Simulation summary

With GGA-PBE, we obtain for FeS3 (Pnnm) a magnetization M of 0.0 μ_B/atom. With r²SCAN+rVV10, we obtain for TcCl4 (I4/mmm, No. 139) a magnetization M of 0.6 μ_B/atom. With r²SCAN+rVV10, we obtain for CuCrSe2 (R3m, No. 160) a magnetization M of 0.0 μ_B/atom. With r²SCAN+U, we obtain for FeF2 (Pbcn, No. 60) a magnetization M of 0.0 μ_B/atom. Experimentally, FeF2 (amorphous) has a saturation moment per atom of 1.3 μB (film, approximate; saturated at high field, below 21 K, magnetization). Calculations on NaCo2O4 (P21/m) with r²SCAN+U yield a magnetization M of 0.0 μ_B/atom. With r²SCAN+rVV10, we obtain for CaSi5P5F2 (R3m) a magnetization M of 0.0 μ_B/atom. Calculations on LaFe2Co2 (I4/mmm, No. 139) with GGA-PBE yield a magnetization M of 1.5 μ_B/atom. With r²SCAN+rVV10, we obtain for Cs3TaS4 (P213) a magnetization M of 0.0 μ_B/atom. Calculations on RbSrBi (F-43m, No. 216) with r²SCAN yield a magnetization M of 0.0 μ_B/atom. With GGA-PBE, we obtain for perovskite GdCrO3 a magnetization M of 0.0 μ_B/atom. Calculations on K2CuO2 (Immm, No. 71) with r²SCAN yield a magnetization M of 0.0 μ_B/atom. With r²SCAN, we obtain for NaPt6Zn4In (P4/mmm, No. 123) a magnetization M of 0.0 μ_B/atom. Calculations on olivine-type Ca2SnS4 with r²SCANh yield a magnetization M of 0.0 μ_B/atom. With r²SCANh, we obtain for CaCuSc(CN2)3 (P63, No. 173) a magnetization M of 0.0 μ_B/atom. With GGA-PBE, we obtain for Co3Ni (P63/mmc) a magnetization M of 1.4 μ_B/atom. Calculations on Sc3Zr2Sb3 (P63/mcm) with GGA-PBE yield a magnetization M of 0.0 μ_B/atom. Calculations on Sn2P2S6 (P1, No. 1) with r²SCAN+rVV10 yield a magnetization M of 0.0 μ_B/atom. With r²SCAN+rVV10, we obtain for Ta2CS (P63/mmc, No. 194) a magnetization M of 0.0 μ_B/atom. Calculations on alpha-YSF with HSE yield a magnetization M of 0.0 μ_B/atom. With GGA-PBEsol, we obtain for Ta2Nb3VN3 (Cm) a magnetization M of 0.0 μ_B/atom. Calculations on LuAlO3 (Pnma, No. 62) with r²SCAN+D3 yield a magnetization M of 0.0 μ_B/atom. With r²SCAN+rVV10, we obtain for Cs4Cu2Fe4O9 (P-1, No. 2) a magnetization M of 0.0 μ_B/atom. With r²SCAN+U, we obtain for Fe2Rh2O5F3 (Amm2, No. 38) a magnetization M of 0.1 μ_B/atom. Calculations on MnCl3 (C2/m, No. 12) with r²SCAN+U yield a magnetization M of 0.0 μ_B/atom. With r²SCAN, we obtain for Na2FeF4 (Pbam, No. 55) (remark: the magnetic order is undecided) a magnetization M of 0.6 μ_B/atom. Calculations on Cs2CoI4 (Pnma, No. 62) with r²SCAN+rVV10 yield a magnetization M of 0.0 μ_B/atom. With r²SCAN+U, we obtain for A-site-ordered perovskite CeCu3Fe4O12 a magnetization M of 0.0 μ_B/atom. With r²SCAN, we obtain for Zr5Mn5Si5H3 (Pmmn) a magnetization M of 0.0 μ_B/atom. Calculations on MgBe3O4 (P63mc, No. 186) with r²SCAN yield a magnetization M of 0.0 μ_B/atom. Calculations on CsSrLuCl6 (P312, No. 149) with GGA-PBE yield a magnetization M of 0.0 μ_B/atom. Calculations on ZrNi2ZnSb2 (P-4m2, No. 115) with GGA-PBE yield a magnetization M of 0.0 μ_B/atom. With GGA-PBE, we obtain for PbCl4 (Pmmn, No. 59) a magnetization M of 0.0 μ_B/atom.